Computed values

## [RuO4](aq), singlet, tetrahedral structure
B3LYP-D4/C-PCM with no outer waters results
zero-point energy: 33.1 kJ/mol
harmonic wavenumber of the symmetric stretch of the bonds to Ru: 969 cm-1
coordination number of Ru: 4

## [Cu(C6H4O2)2]²⁻(aq), square planar, doublet, ligand bound by 4 phenolic O; ligand, in any protonation state: catecholate
B3LYP-D4/C-PCM with no outer waters results
zero-point energy: 452.8 kJ/mol
coordination number of Cu: 4

## C4H4NO2⁻ in aqueous solution, singlet; ligand, in any protonation state: succinimidate
B3LYP-D4/C-PCM with no outer waters results
zero-point energy: 205.7 kJ/mol

## [TiF6]3- in aqueous media, oct., spin mult. 2
B3LYP-D4/C-PCM with no outer waters results
zero-point energy: 24.1 kJ/mol
harmonic wavenumber of the symmetric stretch of the bonds to Ti: 467 cm-1
coordination number of Ti: 6

## [RuF6]²⁻(aq), six-coordinate octahedral, total spin 1
B3LYP-D4/C-PCM with no outer waters results
zero-point energy: 30.2 kJ/mol
harmonic wavenumber of the symmetric stretch of the bonds to Ru: 571 cm-1
coordination number of Ru: 6

## [TeCl5]⁻ in aqueous solution, distorted SPY-5, singlet
B3LYP-D4/C-PCM with no outer waters results
zero-point energy: 12.1 kJ/mol
coordination number of Te: 5

## [MnCl4]²⁻(aq), tetrahedral, sextet
B3LYP-D4/C-PCM with no outer waters results
zero-point energy: 8.7 kJ/mol
harmonic wavenumber of the symmetric stretch of the bonds to Mn: 237 cm-1
coordination number of Mn: 4

## [SnF3]⁻ in aqueous solution, trigonal pyramid, spin singlet
B3LYP-D4/C-PCM with no outer waters results
zero-point energy: 10.3 kJ/mol
harmonic wavenumber of the symmetric stretch of the bonds to Sn: 434 cm-1
coordination number of Sn: 3

## aqueous C3H2O4²⁻, singlet; ligand, in any protonation state: malonate
B3LYP-D4/C-PCM with no outer waters results
zero-point energy: 134.9 kJ/mol

## aqueous [PbF3]⁻, trigonal pyramidal, singlet
B3LYP-D4/C-PCM with no outer waters results
zero-point energy: 8.2 kJ/mol
harmonic wavenumber of the symmetric stretch of the bonds to Pb: 359 cm-1
coordination number of Pb: 3

## [InCl6]3- in aqueous media, octahedral structure, 2S + 1 = 1
B3LYP-D4/C-PCM with no outer waters results
zero-point energy: 12.6 kJ/mol
harmonic wavenumber of the symmetric stretch of the bonds to In: 233 cm-1
coordination number of In: 6

## [MoO3(C6H4O2)]²⁻(aq), distorted trigonal bipyramidal, singlet, ligand bound by 2 phenolic O; ligand, in any protonation state: catecholate
B3LYP-D4/C-PCM with no outer waters results
zero-point energy: 250.1 kJ/mol
coordination number of Mo: 5

## [ReO4]⁻ in aqueous solution, singlet, tetrahedral structure
B3LYP-D4/C-PCM with no outer waters results
zero-point energy: 31.3 kJ/mol
harmonic wavenumber of the symmetric stretch of the bonds to Re: 987 cm-1
coordination number of Re: 4

## [GaCl6]3- in aqueous media, octahedral structure, 2S + 1 = 1
B3LYP-D4/C-PCM with no outer waters results
zero-point energy: 14.0 kJ/mol
harmonic wavenumber of the symmetric stretch of the bonds to Ga: 247 cm-1
coordination number of Ga: 6

## [TeF5]⁻ in aqueous solution, distorted SPY-5, singlet
B3LYP-D4/C-PCM with no outer waters results
zero-point energy: 22.5 kJ/mol
coordination number of Te: 5

## [TaCl6]⁻ in aqueous solution, octahedral structure, 2S + 1 = 1
B3LYP-D4/C-PCM with no outer waters results
zero-point energy: 18.1 kJ/mol
harmonic wavenumber of the symmetric stretch of the bonds to Ta: 363 cm-1
coordination number of Ta: 6